When a (100)-oriented surface of Al6CuRu2 (C2/m) (4.2 Å thick layer) is calculated with PET-MAD-S 1.6 (machine-learned potential), the surface energy is 1.58 J/m2.
When an Au-for-Co substitution (Au_Co) in Co4MoTa (F-43m) (site fraction 1/16) is calculated with DFT-PBEsol, the substitution energy is 1.18 eV.
We ran HSE06@PBE on a sheet of WMoO6 (Pmn21) (2 layers) and found that its calculated band gap is 2.81 eV.
We ran WC on ordered Sn0.25Si0.75 (R3m) and found that its calculated gap between filled and empty levels is 0.000 eV.
When a (110)-oriented surface of In2RuLi (Fm-3m) (11.4 Å thick layer) is calculated with DFT-PBEsol, the surface energy is 1.09 J/m2.
When ordered In0.5Ga0.5Te (P-6m2) is calculated with MACE-MPA-0+D3(BJ) (machine-learned potential), the formation energy is -0.29 eV/atom.
In experiments on InNa (Fd-3m), a = 7.312 Å (NaTl type (B32)) and the density is 4.7 g/cm³ (B32). When NaTl-type InNa is calculated with DFT-PBE, the lattice constant a is 7.461 Å, the density is 4.407 g/cm³, the mean distance to the nearest neighbour is 3.231 Å and the shortest distance between two atoms is 3.231 Å.
We ran DFT-r2SCAN on a 2D form of WTaS2Se2 (Cm) (2 ML) (remark: doubtful) and found that its work function is 5.90 eV.
We ran DFT-PBEsol on Zn2Cd2S3Te (P3m1) and found that its lowest optical phonon at the zone centre (negative if imaginary) is 25.88 cm⁻¹.
When a (11-20)-oriented surface of Ga2In3P3As2 (R3m) (8.2 Å thick layer) is calculated with HSEsol, the calculated smallest direct gap is 1.908 eV.
We ran DFT-PBE on a (11-20)-oriented surface of MoTiC (P3m1) (7.5 Å thick layer) and found that its surface energy is 2.95 J/m2.
We ran DFT-PBEsol on a (100)-oriented surface of ZnNaSb (P4/nmm) (8.8 Å thick layer) and found that its calculated smallest direct gap is 0.205 eV.
When Ni2CoSi6 (P-3m1) is calculated with vdW-DF, the density of states within about 0.2 eV of the Fermi level is 0.177 states/eV per atom.
We ran r2SCAN+rVV10 on Sn4ZrHfS8Se4 (Cm) and found that its hole mass (harmonic mean over directions) is 0.351 m_e.
We ran DFT-HSE06 on a (11-20)-oriented surface of SnTlRbF6 (P3m1) (12.4 Å thick layer) and found that its ionization potential is 8.62 eV.
When a (11-20)-oriented surface of CuPt-ordered Ga0.5Al0.5As (10.0 Å thick layer) is calculated with rSCAN, the calculated smallest direct gap is 1.501 eV.
When a 2D form of P2S3 (P-1) (number of layers: 1) is calculated with PBE0@PBE, the calculated smallest direct gap is 3.983 eV.
When a (010)-oriented surface of TaLaO4 (P2/c) (17.0 Å thick layer) is calculated with HSE06@PBE, the calculated band gap is 5.91 eV.
When the (11-20) surface of Ga4AlP5 (R3m) (7.7 Å film) is calculated with DFT-PBEsol, the electron affinity is 4.31 eV.
When a 2D form of epsilon-InSe (P-6m2) (number of layers: 1) is calculated with PET-OMat-S+D3(BJ) (machine-learned potential), the formation energy is -0.42 eV/atom.
We ran DFT-PBE on a Pb-for-In substitution (Pb_In) in Ga2InN3 (P63mc) (site fraction 1/6) and found that its calculated gap between filled and empty levels is 0.000 eV.
We ran PBE+D4 on Ba2CaNBi (P4/mmm) and found that its calculated band gap is 0.00 eV.
We ran DFT-HSE06 on the (001) surface of LiAlO2 (P41212) (14.1 Å film) and found that its calculated band gap is 5.54 eV.
We ran r2SCAN+rVV10 on a Sb-for-Ge substitution (Sb_Ge) (next to 4 Si) in SnSi2Ge3 (P3m1) (site fraction 1/12) (remark: doubtful: it includes the strain energy of another functional's geometry) and found that its substitution energy is 0.90 eV.
We ran DFT-r2SCAN on a (100)-oriented surface of AlGa3Ni2La2 (Cmmm) (10.6 Å thick layer) and found that its density of states within about 0.2 eV of the Fermi level is 0.877 states/eV per atom.
We ran DFT-HSE06 on a neutral Li interstitial in BSbO4 (I-4) (24-atom cell) and found that its calculated gap between filled and empty levels is 1.252 eV, its net spin moment of the cell is 1 μB and its largest spin moment on one atom is 0.250 μB.
We ran DFT-PBE on B substituting for Si in 3C-SiC (F-43m) (1 in 16) and found that its substitution energy is 2.33 eV.
We ran DFT-PBEsol on a (100)-oriented surface of ordered TiSi0.5Ge0.5 (C2/m) (8.7 Å thick layer) and found that its work function is 3.79 eV.
We ran DFT (LDA) on VOF (Pmmn) and found that its magnetic moment is 0.67 μB/atom.
When a neutral Se-on-Te antisite (Se_Te) in a sheet of ordered AlTe0.5Se0.5 (periodic cell with 36 atoms) is calculated with DFT-PBEsol (remark: doubtful), the ionization potential is 5.36 eV.
When a neutral Pb vacancy (6-fold site) in Pb3ZrTi2O9 (Pm) (30-atom cell, from the pure elements) is calculated with PET-OMAD-S+D3(BJ) (machine-learned potential), the formation energy is 4.32 eV.
We ran DFT-PBEsol on a neutral Si-on-Ta antisite (8-fold site) in hexagonal Ta5Si3 (P63/mcm) (32-atom cell) and found that its density of states within about 0.4 eV of the Fermi level is 0.628 states/eV per atom.